Simulation summary

Calculations on the etch step *RuO3 + *Cl → RuO3Cl(g) (the Ru is an adatom, and takes Cl from the terrace) on Ru(0001) with a terrace Cl density of 6.0 per nm² (simulation cell with a 1.01 nm² cross-section parallel to the surface) with transition-state theory on r²SCAN+rVV10 (remark: not checked against measurements; a higher saddle may lie on the way; the products lie above the transition state; the saddle may be that of another motion) yield a decimal logarithm of the rate constant for surmounting the barrier (s⁻¹) at T = 25 °C of -3.6, a decimal logarithm of the rate constant for surmounting the barrier (s⁻¹) at T = 250 °C of 3.6 and a decimal logarithm of the rate constant for surmounting the barrier (s⁻¹) at T = 600 °C of 7.4.
With transition-state theory on r²SCAN+rVV10, we obtain for the reaction Cl* + SiMe3* → SiMe3Cl (ligand's removal by a reducing agent's fragment; following SiMe3Cl → SiMe3* + Cl*; the grafted Si is bonded to three Cu of the surface) on clean (111) surface of Cu (cell cross-section 0.88 nm² parallel to the surface) (remark: not checked against measurements) a decadic logarithm of the kinetic constant for passing over the barrier, k in s⁻¹, at 100 °C of -6.5, a decadic logarithm of the kinetic constant for passing over the barrier, k in s⁻¹, at 200 °C of -2.4, a decadic logarithm of the kinetic constant for passing over the barrier, k in s⁻¹, at 300 °C of 0.3 and a decadic logarithm of the kinetic constant for passing over the barrier, k in s⁻¹, at 400 °C of 2.2.
Calculations on the reaction SiH2CH3* + H* → SiH2* + CH4(g) (elimination from an adsorbed fragment; the group's CH3 leaves with the other site's H) at two bonded surface atoms (Ge-SiH2CH3 and Ge-H) on Si(110) with all other surface sites terminated by H (calculated in a cell of 1.25 square nanometers) with transition-state theory on HSE06-D3(BJ)//r²SCAN+rVV10 (remark: not checked against measurements) yield a log10 of the rate constant of crossing the barrier in s⁻¹ (from the start of the path, 400 °C) of -5.4, a log10 of the rate constant of crossing the barrier in s⁻¹ (from the start of the path, 600 °C) of -1.0, a log10 of the rate constant of crossing the barrier in s⁻¹ (from the start of the path, 800 °C) of 1.7 and a log10 of the rate constant of crossing the barrier in s⁻¹ (from the start of the path, 1000 °C) of 3.6.
Calculations on the reaction AsH3(g) → AsH2* + H* (dissociative adsorption) at two neighbouring rebonded atoms at a step's foot (bare Si and bare Si) on bare Si(001)-(2×1) surface with rebonded SB steps (cell cross-section 4.73 nm² parallel to the surface) with transition-state theory on r²SCAN+rVV10 (remark: this method missed its lab check on barriers; the steps were kept buckled, though a level form with spins is lower in some methods) yield a log10(k/s⁻¹) from the adsorbed state at 1000 °C of 11.9.
Calculations on the reaction O-H* + AlMe2(OiPr) → O-AlMe(OiPr)* + CH4 (first ligand exchange) on hydroxylated β-Ga₂O₃(010) surface (5.8 terminal OH nm⁻², 5.8 bridging OH nm⁻²) (cell cross-section 1.37 nm² parallel to the surface) with transition-state theory on HSE06-D3(BJ)//r²SCAN+rVV10 (remark: r2SCAN+rVV10 missed its lab check on barriers) yield a log10(k/s⁻¹) from the adsorbed state at 100 °C of 3.4, a log10(k/s⁻¹) from the adsorbed state at 200 °C of 5.2, a log10(k/s⁻¹) from the adsorbed state at 300 °C of 6.4 and a log10(k/s⁻¹) from the adsorbed state at 400 °C of 7.2.
With transition-state theory on RPBE//r²SCAN+rVV10, we obtain for the reaction MoO2Cl* → MoO2* + Cl* (further dissociation; following MoO2Cl2 → MoO2Cl* + Cl*; the grafted Mo is bonded to three Rh of the surface) on clean (111) surface of Rh (cell cross-section 0.99 nm² parallel to the surface) (remark: not checked against measurements; its electronic state is in doubt; r2SCAN+rVV10's magnetism here may be an artefact) a decadic logarithm of the kinetic constant for passing over the barrier, k in s⁻¹, at 100 °C of 3.7, a decadic logarithm of the kinetic constant for passing over the barrier, k in s⁻¹, at 200 °C of 5.6, a decadic logarithm of the kinetic constant for passing over the barrier, k in s⁻¹, at 300 °C of 6.8 and a decadic logarithm of the kinetic constant for passing over the barrier, k in s⁻¹, at 400 °C of 7.7.
Calculations on the ligand transfer F* + SiCl2(CH3)2 → Cl* + SiFCl(CH3)2, which hands Cl to a top Al atom (originally bonded to 4 F and 2 O) on amorphous AlOF (a-AlOF) (simulation cell with a 1.39 nm² cross-section parallel to the surface) with transition-state theory on HSE06-D3(BJ)//r²SCAN+rVV10 (remark: r2SCAN+rVV10 missed its lab check on barriers; a higher saddle may lie on the way; one site of one small amorphous model; the barrier may be largely the molecule's release from another site; the starting site has a lower form) yield a log10(k/s⁻¹) from the adsorbed state at 150 °C of -3.3, a log10(k/s⁻¹) from the adsorbed state at 250 °C of -0.3 and a log10(k/s⁻¹) from the adsorbed state at 350 °C of 1.7.
Calculations on the etch step (*N)2(*NH)Si(SH) + HF(g) + H2O(g) → (*N)2(*NH)SiF + H2O(g) + H2S(g) (HF replacing SH, with H2O as the proton's relay) on (0001) surface of β-Si₃N₄ terminated by NH₂ (6.0 nm⁻²) and NH (6.0 nm⁻²) (computational cell spanning 1.50 nm² in the surface plane) with transition-state theory on r²SCAN+rVV10 (remark: this method missed its lab check on barriers; a barrierless path may exist; a higher saddle may lie on the way; a lower adsorbed state, with the proton already passed, may exist) yield a log10(k/s⁻¹) for barrier crossing from the adsorbed state at 25 °C of -15.7, a log10(k/s⁻¹) for barrier crossing from the adsorbed state at 250 °C of -3.6 and a log10(k/s⁻¹) for barrier crossing from the adsorbed state at 600 °C of 2.8.
Calculations on the reaction H* + H* → H2(g) (recombinative desorption) at neighbouring atoms of two dimers in one row (Ge-H and Ge-H) on H-covered Ge(001)-2×1, strained by −3.0% in its plane (2.41 nm² cell) with transition-state theory on HSE06-D3(BJ)//r²SCAN+rVV10 (remark: r2SCAN+rVV10 missed its lab check on barriers) yield a decadic logarithm of the kinetic constant for passing over the barrier, k in s⁻¹, at 300 °C of -0.3, a decadic logarithm of the kinetic constant for passing over the barrier, k in s⁻¹, at 400 °C of 1.9 and a decadic logarithm of the kinetic constant for passing over the barrier, k in s⁻¹, at 500 °C of 3.6.
With transition-state theory on r²SCAN+rVV10, we obtain for the reaction Mg(C5H5)2(g) + NH2* → NH(MgC5H5)* + C5H6(g) (exchange with a surface group; the two bonds swap partners) at a surface Al atom on otherwise H-terminated AlN(0001) (H on 3 of every 4 surface atoms, including a neighbouring Al, 1.00 nm² slab cell) (remark: not checked against measurements; the surface rearranged as it relaxed) a log10 of the rate constant in s⁻¹ from an intermediate at 1100 °C of 7.1, a log10 of the rate constant in s⁻¹ from an intermediate at 1350 °C of 8.1 and a log10 of the rate constant in s⁻¹ from an intermediate at 1600 °C of 8.8.
With transition-state theory on HSE06-D3(BJ)//r²SCAN+rVV10, we obtain for the reaction SiH2Cl2(g) → SiHCl2* + H* (dissociative adsorption) at the two atoms of one dimer (bare Ge and bare Ge) on clean Si0.75Ge0.25(001)-2×1, strained to the lattice of Si (−1.0%) (2.36 nm² cell) (remark: r2SCAN+rVV10 missed its lab check on barriers; one random arrangement of the alloy) a log10(k/s⁻¹) from the adsorbed state at 800 °C of 9.0 and a log10(k/s⁻¹) from the adsorbed state at 1000 °C of 9.5.
With transition-state theory on rev-vdW-DF2//r²SCAN+rVV10, we obtain for the reaction Si2H6(g) → SiH3* + SiH3* (dissociative adsorption) at the two atoms of one dimer (bare Si and bare Si) on otherwise hydrogen-terminated silicon (001)-(2×1) with one phosphorus atom in the nearest equivalent top site not bonded to the reaction site (P with no H attached, in-plane cell area 2.36 nm2) (remark: r2SCAN+rVV10 missed its lab check on barriers) a log10(k/s⁻¹) from the adsorbed state at 800 °C of 10.5 and a log10(k/s⁻¹) from the adsorbed state at 1000 °C of 10.8.
Calculations on the reaction Sb (adatom) + As (top layer) → Sb (top layer) + As (adatom) (an adatom's exchange into the top layer) on clean (110) face of InAs (cell cross-section 1.57 nm² parallel to the surface) with transition-state theory on rev-vdW-DF2//r²SCAN+rVV10 (remark: not checked against measurements; a lower path may exist) yield a decadic logarithm of the kinetic constant for passing over the barrier, k in s⁻¹, at 400 °C of 6.1, a decadic logarithm of the kinetic constant for passing over the barrier, k in s⁻¹, at 550 °C of 7.2 and a decadic logarithm of the kinetic constant for passing over the barrier, k in s⁻¹, at 700 °C of 8.0.
Calculations on the etch step *PtF4 + *F → PtF5(g) (the Pt is an adatom, and takes F from the terrace) on Pt(111) with a terrace F density of 8.4 per nm² (simulation cell with a 1.07 nm² cross-section parallel to the surface) with transition-state theory on rev-vdW-DF2//r²SCAN+rVV10 (remark: not checked against measurements; a higher saddle may lie on the way; its electronic state is in doubt; the products lie above the transition state) yield a decimal logarithm of the rate constant for surmounting the barrier (s⁻¹) at T = 25 °C of 2.7, a decimal logarithm of the rate constant for surmounting the barrier (s⁻¹) at T = 250 °C of 7.0 and a decimal logarithm of the rate constant for surmounting the barrier (s⁻¹) at T = 600 °C of 9.3.
With transition-state theory on rev-vdW-DF2//r²SCAN+rVV10, we obtain for the reaction O-H* + NiCp2 → O-Ni(C5H5)* + CpH (first ligand exchange) on hydroxylated α-cristobalite SiO₂(101) with 4.9 single silanols per nm² (cell cross-section 1.63 nm² parallel to the surface) (remark: r2SCAN+rVV10 missed its lab check on barriers; its electronic state is in doubt; the products lie above the transition state) a log10(k/s⁻¹) from the adsorbed state at 100 °C of 0.2, a log10(k/s⁻¹) from the adsorbed state at 200 °C of 2.7, a log10(k/s⁻¹) from the adsorbed state at 300 °C of 4.3 and a log10(k/s⁻¹) from the adsorbed state at 400 °C of 5.5.
With transition-state theory on RPBE//r²SCAN+rVV10, we obtain for the reaction Sn (second layer) + Si (top layer) → Sn (top layer) + Si (second layer) (direct exchange between the top two layers; the two bonded atoms swap places directly, with no adatom or vacancy to help) on H-passivated Si(001)-(2×1) (cell cross-section 2.36 nm² parallel to the surface) (remark: not checked against measurements) a decadic logarithm of the kinetic constant for passing over the barrier, k in s⁻¹, at 400 °C of -5.8, a decadic logarithm of the kinetic constant for passing over the barrier, k in s⁻¹, at 600 °C of -1.2, a decadic logarithm of the kinetic constant for passing over the barrier, k in s⁻¹, at 800 °C of 1.6 and a decadic logarithm of the kinetic constant for passing over the barrier, k in s⁻¹, at 1000 °C of 3.6.
With transition-state theory on rev-vdW-DF2//r²SCAN+rVV10, we obtain for the reaction O-W(NtBu)2(NMe2)* + H2O → O-W(NtBu)2(OH)* + HNMe2 (co-reactant's ligand exchange; following O-H* + W(NtBu)2(NMe2)2 → O-W(NtBu)2(NMe2)* + HNMe2; the grafted W is bonded to one O and one OH of the surface) on amorphous InGaZnO₄ with 6.9 OH/nm² (cell cross-section 1.16 nm² parallel to the surface) (remark: r2SCAN+rVV10 missed its lab check on barriers; a higher saddle may lie on the way; one patch of a glass that a learned potential made) a log10(k/s⁻¹) from the adsorbed state at 400 °C of 4.0.
With transition-state theory on HSE06-D3(BJ)//r²SCAN+rVV10, we obtain for the reaction Mg (adatom) + Ga (top layer) → Mg (top layer) + Ga (adatom) (an adatom's exchange into the top layer) on clean (101̄0) face of GaN (cell cross-section 1.32 nm² parallel to the surface) (remark: not checked against measurements) a decadic logarithm of the kinetic constant for passing over the barrier, k in s⁻¹, at 700 °C of 9.1, a decadic logarithm of the kinetic constant for passing over the barrier, k in s⁻¹, at 900 °C of 9.7 and a decadic logarithm of the kinetic constant for passing over the barrier, k in s⁻¹, at 1100 °C of 10.2.
Calculations on the reaction O-H* + GaCl3 → O-GaCl2* + HCl (first ligand exchange) on hydroxylated ZnO (wurtzite) (0001), 5.6 bridging OH/nm^2 (cell cross-section 1.08 nm² parallel to the surface) with transition-state theory on RPBE//r²SCAN+rVV10 (remark: r2SCAN+rVV10 missed its lab check on barriers; the polar slab has an unscreened field; the products lie above the transition state; the saddle may be that of another motion) yield a log10 of the rate constant in s⁻¹ from an intermediate at 100 °C of -8.8, a log10 of the rate constant in s⁻¹ from an intermediate at 200 °C of -4.0, a log10 of the rate constant in s⁻¹ from an intermediate at 300 °C of -0.8 and a log10 of the rate constant in s⁻¹ from an intermediate at 400 °C of 1.5.
With transition-state theory on HSE06-D3(BJ)//r²SCAN+rVV10, we obtain for the reaction H* + H* → H2(g) (recombinative desorption) at two bonded surface atoms (Ga-H and As-H) on otherwise clean GaAs(111)A-2×2 (cell cross-section 1.66 nm² parallel to the surface) (remark: r2SCAN+rVV10 missed its lab check on barriers; a higher saddle may lie on the way) a decadic logarithm of the kinetic constant for passing over the barrier, k in s⁻¹, at 400 °C of 3.5, a decadic logarithm of the kinetic constant for passing over the barrier, k in s⁻¹, at 550 °C of 5.3 and a decadic logarithm of the kinetic constant for passing over the barrier, k in s⁻¹, at 700 °C of 6.5.
Calculations on the reaction Cl* + H* → HCl(g) (recombinative desorption) at the two atoms of one dimer (Si-Cl and Si-H) on otherwise hydrogen-terminated silicon (001)-(2×1) with one antimony atom in the nearest equivalent top site not bonded to the reaction site (Sb with no H attached, in-plane cell area 2.36 nm2) with transition-state theory on r²SCAN+rVV10 (remark: this method missed its lab check on barriers; the products lie above the transition state; the saddle may be that of another motion) yield a decadic logarithm of the kinetic constant for passing over the barrier, k in s⁻¹, at 400 °C of -6.3, a decadic logarithm of the kinetic constant for passing over the barrier, k in s⁻¹, at 600 °C of -1.4, a decadic logarithm of the kinetic constant for passing over the barrier, k in s⁻¹, at 800 °C of 1.6 and a decadic logarithm of the kinetic constant for passing over the barrier, k in s⁻¹, at 1000 °C of 3.7.
Calculations on the etch step *MoO + *O → MoO2(g) (the Mo is an adatom, and takes O from the terrace) on Mo(110) with a terrace O density of 3.6 per nm² (simulation cell with a 1.12 nm² cross-section parallel to the surface) with transition-state theory on rev-vdW-DF2//r²SCAN+rVV10 (remark: not checked against measurements; the products lie above the transition state) yield a decimal logarithm of the rate constant for surmounting the barrier (s⁻¹) at T = 25 °C of 7.7, a decimal logarithm of the rate constant for surmounting the barrier (s⁻¹) at T = 250 °C of 10.0 and a decimal logarithm of the rate constant for surmounting the barrier (s⁻¹) at T = 600 °C of 11.3.
With transition-state theory on r²SCAN+rVV10, we obtain for the reaction OH* + MeSO3H → O3SMe* + H2O (surface group's replacement) on bixbyite In₂O₃(111) ALD starting surface with 3.4 bridging hydroxyls (OH) per nm² (cell cross-section 1.78 nm² parallel to the surface) (remark: not checked against measurements; a barrierless path may exist; a higher saddle may lie on the way; a lower path may exist; the product isn't quite the equation's; the products lie above the transition state; the saddle covers only a later part of the step) a log10 of the rate constant in s⁻¹ from the start of the path at 100 °C of 11.3, a log10 of the rate constant in s⁻¹ from the start of the path at 200 °C of 11.6, a log10 of the rate constant in s⁻¹ from the start of the path at 300 °C of 11.9 and a log10 of the rate constant in s⁻¹ from the start of the path at 400 °C of 12.0.
With transition-state theory on r²SCAN+rVV10, we obtain for the reaction H* + H* → H2(g) (recombinative desorption) at two neighbouring top atoms (Ga-H and Ga-H) on H-covered GaN(0001), with one In atom in the nearest like top site that isn't bonded to the site (θ(H) = 3/4, in-plane cell area 1.05 nm²) (remark: this method missed its lab check on barriers) a decadic logarithm of the kinetic constant for passing over the barrier, k in s⁻¹, at 700 °C of 1.4, a decadic logarithm of the kinetic constant for passing over the barrier, k in s⁻¹, at 900 °C of 3.7 and a decadic logarithm of the kinetic constant for passing over the barrier, k in s⁻¹, at 1100 °C of 5.3.
Calculations on the reaction O-H* + (O)2AlMe* → (O)3Al* + CH4 (later ligand exchange; following O-H* + AlMe3 → O-AlMe2* + CH4 and then O-H* + O-AlMe2* → (O)2AlMe* + CH4; the grafted Al is bonded to one Al, two O and one OH of the surface) on OH-terminated α-Al₂O₃(0001) with a bridging-OH coverage of 15.3 per nm² (cell cross-section 1.37 nm² parallel to the surface) with transition-state theory on rev-vdW-DF2//r²SCAN+rVV10 (remark: r2SCAN+rVV10 missed its lab check on barriers) yield a decadic logarithm of the kinetic constant for passing over the barrier, k in s⁻¹, at 100 °C of -13.4, a decadic logarithm of the kinetic constant for passing over the barrier, k in s⁻¹, at 200 °C of -8.0, a decadic logarithm of the kinetic constant for passing over the barrier, k in s⁻¹, at 300 °C of -4.6 and a decadic logarithm of the kinetic constant for passing over the barrier, k in s⁻¹, at 400 °C of -2.1.
Calculations on the reaction GaCl3(g) → GaCl2* + Cl* (dissociative adsorption; GaCl2 goes to the N rest atom and Cl to the Ga adatom) at an adatom and the nearest rest atom (bare Ga and bare N) on clean GaN(0001̄) with a 2×2 Ga-adatom reconstruction (cell cross-section 1.05 nm² parallel to the surface) with transition-state theory on ωB97M-V//r²SCAN+rVV10 (remark: r2SCAN+rVV10 missed its lab check on barriers) yield a log10(k/s⁻¹) from the adsorbed state at 700 °C of 11.1, a log10(k/s⁻¹) from the adsorbed state at 900 °C of 11.4 and a log10(k/s⁻¹) from the adsorbed state at 1100 °C of 11.7.
With transition-state theory on ωB97M-V//r²SCAN+rVV10, we obtain for the ligand transfer O* + SOCl2 → O-SOCl* + Cl*, which hands Cl to a top Sn atom (originally bonded to 5 O) on bare rutile SnO2(110) (1.29 nm² cell) (remark: not checked against measurements; a barrierless path may exist; a lower path may exist; sensitive to the slab's thickness) a log10(k/s⁻¹) from the adsorbed state at 150 °C of 10.9, a log10(k/s⁻¹) from the adsorbed state at 250 °C of 11.2 and a log10(k/s⁻¹) from the adsorbed state at 350 °C of 11.4.
Calculations on the reaction O-H* + Ru(EtCp)2 → O-Ru(EtCp)* + EtCpH (first ligand exchange) on hydroxylated m-HfO₂(1̄11) (2.3 terminal OH nm⁻², 2.3 bridging OH nm⁻²) (cell cross-section 1.31 nm² parallel to the surface) with transition-state theory on ωB97M-V//r²SCAN+rVV10 (remark: r2SCAN+rVV10 missed its lab check on barriers; the products lie above the transition state; the reference surface relaxed to a lower form) yield a log10(k/s⁻¹) from the adsorbed state at 100 °C of -17.0, a log10(k/s⁻¹) from the adsorbed state at 200 °C of -10.7, a log10(k/s⁻¹) from the adsorbed state at 300 °C of -6.6 and a log10(k/s⁻¹) from the adsorbed state at 400 °C of -3.7.
Calculations on the reaction Ge (adatom) + Al (top layer) → Ge (top layer) + Al (adatom) (an adatom's exchange into the top layer) on clean (112̄0) face of AlN (cell cross-section 1.07 nm² parallel to the surface) with transition-state theory on RPBE//r²SCAN+rVV10 (remark: not checked against measurements; a higher saddle may lie on the way) yield a decadic logarithm of the kinetic constant for passing over the barrier, k in s⁻¹, at 1100 °C of 4.0, a decadic logarithm of the kinetic constant for passing over the barrier, k in s⁻¹, at 1350 °C of 5.4 and a decadic logarithm of the kinetic constant for passing over the barrier, k in s⁻¹, at 1600 °C of 6.5.